pristine GaAs(110), surface Ga atom (bonded to 3 As, and to S of the adsorbate; 0.4 Å below the adsorbate-free surface's top heavy atom) beside intact adsorbed H2S, coverage 0.74 per nm² | r²SCAN+rVV10 | d_min(Ga–As) 2.44 Å | largest bonded Ga–As distance 2.45 Å | Ga(surface)-S(adsorbate) bond distance 2.51 Å